formula	symmetry	case	functional	remark	²⁷Al isotropic hyperfine coupling constant [MHz]	axial part b of the aluminum-27 hyperfine interaction (A∥ = A_iso + 2b) [MHz]
w-AlN	-	Al_N, charge 0, spin 1, about C3v symmetry, nucleus: Al with 3 N at 1.90 Å and 1 Al at 2.29 Å, 2.29 Å from the atom with the most spin	r2SCAN on HSE06 geometries	the isotropic part lacks core polarization	-19.6	-1.14
sapphire (Al2O3)	-	N_O, charge +2, spin 1/2, about C1 symmetry, nucleus: Al with 5 O at 1.83 to 1.96 Å and 1 N at 2.11 Å, 2.11 Å from the atom with the most spin	PBEsol on HSE06 geometries	the isotropic part lacks core polarization	-12.0	2.10
monoclinic HfO2	-	Al_Hf-V_O pair, charge 0, spin 1/2, on the O site with 3 Hf at a mean 2.08 Å, about C1 symmetry, nucleus: Al with 5 O at 1.84 to 2.05 Å, part of the defect, 4.31 Å from the atom with the most spin	PBEsol on HSE06 geometries	the isotropic part lacks core polarization	55.0	3.04
diamond cubic Si	Fd-3m	Al on Si's site next to interstitial Fe, charge 0, spin 3/2, about Cs symmetry, nucleus: Al with 4 Si at 2.38 to 2.49 Å and 1 Fe at 2.46 Å, part of the defect, 2.46 Å from the atom with the most spin	DD-PBE0 on HSE06 geometries	the isotropic part lacks core polarization	-4.87	-1.20